How well do first-principles methods describe Th2Ni17-type Lu2Fe17 (P63/mmc)?

Density: calculated: DFT-r2SCAN 8.43 g/cm³ | lab: 8.535 g/cm³ (Th2Ni17 type, X-ray density); 8.536 g/cm³ (Th2Ni17 type, X-ray density)
Net moment: calculated: DFT-r2SCAN 2.254 μB/atom | lab: 1.92 μB (saturation moment per atom, mean moment per Fe atom)